Q: What does transition-state theory on optB88-vdW//r2SCAN+rVV10 give for the reaction [C2H3O2]* + Hf(NMe2)4 → NMe2* + [C2H3O2]Hf(NMe2)3* (Hf(NMe2)4 = tetrakis(dimethylamido)hafnium) at a full inhibitor layer of acetic acid (bound by AcOH + OH* → C2H3O2* + H2O; 3.8 per nm²) on disordered RuO2 layer on Ru(0001), with 3.8 OH per nm² (a model of ruthenium's native oxide) (1.57 nm² cell, gas at 10 Pa) (remark: not checked against measurements; from a constrained structure, not a true saddle; its electronic state is in doubt; one patch of a glass that a learned potential made; other bonds change too; the product can fall back, so it assumes a further step that takes 1 s; with estimated vibrations)?
A: The base-10 logarithm of the per-site net rate in s⁻¹ at 150 °C, assuming no competing reactions is 1.0, the base-10 logarithm of the per-site net rate in s⁻¹ at 250 °C, assuming no competing reactions is -2.7 and the base-10 logarithm of the per-site net rate in s⁻¹ at 350 °C, assuming no competing reactions is -5.2.

Task: estimate the HSE06 hybrid DFT result for interstitial H next to interstitial H in monoclinic HfO2 (P21/c) (charge -1, spin 1/2, about Ci symmetry, nucleus: Hf with 7 O at 2.04 to 2.25 Å, 4.39 Å from the atom with the most spin, mean of 2 alike) (remark: this charge is never the stable one).
Answer: spin-up minus spin-down electron count in the atom's Voronoi cell 0.007 electrons and Nd↑ − Nd↓ in the atom's PAW sphere 0.007 electrons

Q: What does DFT (PBEsol) give for scandium-doped GaN, hexagonal BN-like polymorph with planarity enforced, 20.8% cation-site doping (zero stress, one Ga38Sc10N48 special quasirandom structure (SQS))?
A: The a-axis lattice parameter is 3.400 Å and the lattice parameter c is 4.588 Å.

Task: estimate the r2SCAN+rVV10 result for P42/nmc tetragonal Hf0.5Zr0.5O2, Sc on 6.25% of cation sites, compensating O vacancies on 1.56% of O sites (epitaxially strained to the (111) plane of the polar phase at +3% biaxial strain, in its own lowest-energy orientation, single Hf15Zr15Sc2O63 SQS) (remark: this method missed its lab check; the tetragonal cell is distorted, and is tetragonal only on average).
Answer: total energy relative to the ferroelectric orthorhombic (Pca2_1) film 0.5 meV per formula unit

Task: estimate the r2SCAN on HSE06 geometries result for a vacancy of Ge in zinc-blende SiGe (F-43m) (an ordered alloy, charge -2, spin 1, about D2d symmetry, nucleus: Si with 4 Ge at 2.40 to 2.44 Å, 4.24 Å from the atom with the most spin, mean of 4 alike) (remark: a lower, rearranged state exists; the state is in doubt).
Answer: spin-up minus spin-down electron count in the atom's Voronoi cell 0.041 electrons

Task: estimate the HSE06 hybrid DFT result for interstitial O in amorphous In-Ga-Zn oxide (In:Ga:Zn = 3:2:1) (at a site where it rests at charge 0 as a peroxide ion, with O bonded to Zn at 2.10 Å, In at 2.13 Å, In at 2.37 Å, and O bonded to Ga at 2.08 Å, In at 2.27 Å, In at 2.58 Å) (remark: a learned potential made the glass; not checked against measurements, and a related check on crystals missed; one site in one model).
Answer: transition level (0/2-) above Ev 1.45 eV

Task: estimate the HSE06 on r2SCAN geometries result for a Ga atom (neighbours O at 1.84, 1.88 and 1.89 Å; nearest metal Ga at 3.13 Å; 1.81 Å from the defect) with the most spin in its sphere at an O vacancy (charge +1; the missing O was bonded to 2 In and 2 Ga; nearest metals Ga at 1.8 Å, In at 2.5 Å, Ga at 2.6 Å, In at 2.8 Å and Ga at 3.4 Å) in amorphous indium gallium oxide with an atomic In:Ga ratio of 2:1 (remark: not checked against measurements; a learned potential made the glass; it may ionize in a larger cell; this method's Ga and In couplings were 30 to 70% too small in two measured radicals; the isotropic part lacks core polarization; this form is never the stable one in HSE06).
Answer: isotropic hyperfine parameter for ⁶⁹Ga 2607 MHz, smallest-magnitude ⁶⁹Ga A-tensor principal value 2536 MHz, ⁶⁹Ga hyperfine principal value (intermediate in magnitude) 2537 MHz and ⁶⁹Ga hyperfine principal value (largest in magnitude) 2749 MHz

Task: estimate the ωB97M-V/SMD//B3LYP-D4 result for the second intermediate in the aqueous cleavage of the Si-N bond of Si(NHSiH3)2F-NHSiH3 (a cluster model of silicon nitride) by OH⁻ with N(CH3)4⁺ (3 further explicit waters, etchant at 1 mol/L, its parts already together, associative path; at this point: adduct).
Answer: WBI of the Si–N bond to the leaving group 0.45, intrinsic atomic orbital partial charge on the central silicon atom 1.78 e, IAO-derived partial atomic charge on the N being displaced -0.96 e and new-bond Si–O Wiberg index 0.67

Task: estimate the PBE0-D3(BJ)//ωB97X-D3(BJ) result for gaseous Mo(iPrCp)H2⁻ (quintet, anion of: dihydrido(isopropylcyclopentadienyl)molybdenum) (remark: the singlet is spin-contaminated, so the true gap may differ much; a ground state's spin is unsure).
Answer: electronic energy of the S = 0 state relative to the S = 2 state 0.36 eV

Q: What does r2SCAN+rVV10 give for Lu-substituted wurtzite GaN (8.33% cation-site substitution) ((0001) layer biaxially strained by 0%, one Ga44Lu4N48 quasirandom cell, no configurational averaging) (remark: not checked against measurements)?
A: The kt2 (electromechanical coupling) is 3.1 %.

Q: What does r2SCAN on HSE06 geometries give for Al on Ge's site in rutile GeO2 (P42/mnm) (charge 0, spin 1/2, about Cs symmetry, nucleus: Al with 6 O at 1.83 to 1.97 Å, part of the defect, 1.97 Å from the atom with the most spin)?
A: The ²⁷Al quadrupolar coupling constant is -3.91 MHz and the spin-up minus spin-down electron count in the atom's Voronoi cell is -0.006 electrons.

Task: estimate the r2SCAN meta-GGA result for amorphous Ru50Zr50 (without spin) (remark: not checked against measurements; a learned potential made the glass; rough, from one cell).
Answer: bulk modulus 170 GPa

Task: estimate the ωB97M-V//PBE0-D3(BJ) result for the gas-phase reaction iPr-dad → CH3CH(CH3)NCHCHNH + CH3CHCH2 (iPr-dad: 1,4-diisopropyl-1,4-diazabutadiene) (remark: not checked against measurements).
Answer: molar enthalpy of reaction at 298 K 92.3 kJ mol⁻¹

Task: estimate the detailed balance with unit sticking on r2SCAN+rVV10//rev-vdW-DF2 result for Al(Me-amd)(CH3)2 adsorbed on Al-terminated θ-CuAl2(001) (Me-amd: N,N'-dimethylacetamidinate) (remark: the same calculation in rev-vdW-DF2 missed its lab check on binding energies; some starts fell apart, so it may be short-lived).
Answer: log10 k_des (s⁻¹) at 200 °C 0.9, log10 k_des (s⁻¹) at 300 °C 4.5 and log10 k_des (s⁻¹) at 400 °C 7.0

Task: estimate the HISS result for amorphous indium gallium oxide (In:Ga = 1:2) with self-trapped holes forming a peroxide defect of charge +2 (on atoms within a few angstroms of one oxygen site at the valence band top, originally bonded to gallium at 1.95 Å and indium at 2.14 and 2.23 Å) (remark: a learned potential made the glass; not checked against measurements, and a related check on crystals missed; a single hole may be bound too weakly; one site in one model).
Answer: defect correlation energy U_eff -0.56 eV

Task: estimate the HSE06 hybrid DFT result for a vacancy–vacancy defect pair (V(Ge)–V(Ge)) in alpha-germanium (at the measured lattice, charge -2, spin 1, about C2h symmetry, nucleus: Ge with 3 Ge at 2.49 to 2.51 Å, 3.35 Å from the atom with the most spin, mean of 2 alike) (remark: the ground state is unsure; probably depends on the cell's size; the isotropic part lacks core polarization).
Answer: a_iso(⁷³Ge) -63.8 MHz and b(⁷³Ge) (hyperfine tensor with A∥ = a + 2b) -2.00 MHz

Task: estimate the B2GP-PLYP-D3(BJ)//ωB97X-D3(BJ) result for the gas-phase dissociation AlMe2(SH) → AlMe2 + SH (remark: not checked against measurements).
Answer: bond cleavage energy at 0 K 4.16 eV

Task: estimate the RPBE//PBE0-D3(BJ) result for the gas-phase reaction SiCl3F → SiCl2F + Cl.
Answer: molar enthalpy of reaction at 298 K 419.4 kJ mol⁻¹

Q: What does r2SCAN on HSE06 geometries give for a F–P defect pair (F(i)–P(N)) in hexagonal gallium mononitride (charge 0, spin 1/2, about Cs symmetry, nucleus: Ga with 4 N at 1.96 to 2.01 Å and 1 F at 2.08 Å, 3.75 Å from the atom with the most spin, mean of 2 alike) (remark: this charge is never the stable one; the isotropic part lacks core polarization; in a test radical the isotropic part was over 25% off the all-electron value)?
A: The ⁶⁹Ga isotropic hyperfine coupling is -11.9 MHz and the ⁶⁹Ga anisotropic hyperfine parameter b (A∥ = a + 2b) is 0.52 MHz.

Q: What does r2SCAN+rVV10 give for zincblende Al0.75Sc0.25N with 12.5% Y cation substitution (zero stress, one Al30Sc12Y6N48 special quasirandom structure (SQS)) (remark: not checked against measurements)?
A: The energy above the wurtzite phase is 123.2 meV per formula unit.

Q: What does r2SCAN meta-GGA give for an O atom (bonded to 2 Ga and 1 Zn; 3.26 Å from the defect) at interstitial H (charge -1; as H on metal; nearest metals Zn at 1.6 Å, Zn at 2.0 Å, Zn at 2.6 Å, Ga at 3.1 Å and Ga at 3.2 Å) in InGaZnO4 (amorphous, low density, 5.53 g/cm³) (remark: not checked against measurements; a learned potential made the glass; usually not the lowest form at this charge; without the cell's charged background, about 0.2 eV higher per unit of positive charge; with the core hole its sign may differ)?
A: The initial-state O 1s core-level shift (CLS) from the mean O binding energy in the defect-free film is -0.81 eV and the initial-state O 1s core-level binding energy shift relative to the same atom in the defect-free structure is -0.03 eV.

Task: estimate the vdW-DF2 result for adsorbed CF2 on clean RuAl(110) (1.00 intact molecules per nm²) (remark: at best metastable, as a reacted form is lower in r2SCAN+rVV10).
Answer: shortest interfacial C-Ru bond, adsorbate C to substrate Ru 2.09 Å

Task: estimate the r2SCAN meta-GGA result for an O atom (bonded to 2 In and 2 Zn; 3.60 Å from the defect) at an O vacancy (charge +2; the missing O was bonded to 4 In; nearest metals In at 2.0 Å, In at 2.3 Å, In at 2.4 Å, In at 2.4 Å and Ga at 3.3 Å) in amorphous phase of In-Ga-Zn-O with 3:1:2 cation stoichiometry (remark: not checked against measurements; a learned potential made the glass; includes a lasting rearrangement of the glass; without the cell's charged background, about 0.2 eV higher per unit of positive charge; with the core hole its sign may differ).
Answer: initial-state O 1s core-level shift (CLS) from the mean O binding energy in the defect-free film 0.12 eV and initial-state O 1s core-level binding energy shift relative to the same atom in the defect-free structure -0.09 eV

Task: estimate the PBEsol + Landauer transport result for the bcc Mo Σ9 (114)[1-10] symmetrical tilt grain boundary containing Ni (dopant on Mo site, 1.19 dopant atoms/nm²) (remark: the same calculation in r2SCAN missed its lab check on pure metals' clean boundaries).
Answer: impurity-induced excess boundary resistance (resistance × area) -0.008 fΩ m², Sharvin-corrected specific resistance 0.833 fΩ m², average reflection probability R 51.4 % and Landauer conductance per unit cross-sectional area 0.6169 ×10¹⁵ S/m²

Task: estimate the HSE06 (partly with r2SCAN force constants) + T-matrix and Boltzmann transport result for Zn replacing C (Zn(C)) in 4H-carborundum (4H phase, h site of the C sublattice, +1 charge state, spin moment 3 μB, excluding scattering by free carriers, isotropic average) (remark: the same calculation in r2SCAN missed its lab check on dopants that give free carriers; the defect's scattering is probably a little low; leaves out scattering by the defect's spin or reorientation; from a small supercell, whose images affect the defect strongly).
Answer: number density of defects degrading the 300 K lattice thermal conductivity by 10% 1.5e+18 per cm³ and number density of defects degrading the 300 K lattice thermal conductivity by 50% 4.3e+19 per cm³

Q: What does PBE0-D3(BJ) give for the gas-phase reaction SiH3(OSiMe3) → SiH2 + SiMe3(OH)?
A: The transition-state imaginary wavenumber (magnitude) is 1586 cm^-1, the dTS(Si-H), breaking bond is 1.632 Å, the dTS(Si-O), breaking bond is 1.853 Å and the d(O-H) of the forming bond in the transition state is 1.236 Å.

Task: estimate the ωB97M-V//ωB97X-D3(BJ) result for the gas-phase dissociative electron attachment e⁻ + GeCl2(NHMe2) → GeCl(NHMe2) + Cl⁻ (remark: not checked against measurements).
Answer: thermodynamic threshold energy at 0 K 0.62 eV

Q: What does ωB97M-V//ωB97X-D3(BJ) give for the ionizing collision of an electron with a free GeHCl2 molecule producing GeCl2 + H⁺ + 2e (remark: not checked against measurements)?
A: The thermodynamic threshold energy at 0 K is 14.69 eV.

Q: What does ωB97M-V/SMD//B3LYP-D4 give for aqueous Si(OH)-O at a corner of the cage Si4O6, whose other corners bear H (prior to attack on the bond marked by the dash)?
A: The WBI of the Si–O bond to the leaving group is 0.69, the intrinsic atomic orbital partial charge on the central silicon atom is 1.95 e, the IAO-derived partial atomic charge on the O being displaced is -1.02 e, the E(HOMO) is -12.014 eV and the ε_LUMO (orbital may be diffuse) is 0.717 eV.

Q: What does PBEsol on rescaled r2SCAN geometries (VASP) give for Mg on Al's site at the intrinsic stacking fault on (111) in aluminium (Fm-3m) (vs. its position in the bulk host) (remark: not checked against measurements)?
A: The segregation energy in a hexagonally stacked layer 1.2 Å from the fault centre is -0.022 eV and the E_seg (cubic stacking, 3.5 Å from the fault midplane) is -0.016 eV.

Q: What does r2SCAN+rVV10 give for Lu-substituted wurtzite AlN (8.33% cation-site substitution) ((0001) layer biaxially strained by -3%, one Al44Lu4N48 quasirandom cell, no configurational averaging) (remark: not checked against measurements)?
A: The a-axis lattice parameter is 3.062 Å and the lattice parameter c is 5.111 Å.

Q: What does CCSD(T)//ωB97X-D3(BJ) give for the reaction InHF2(g) → InF2(g) + H(g) (remark: not checked against measurements)?
A: The bond cleavage energy at 0 K is 2.95 eV.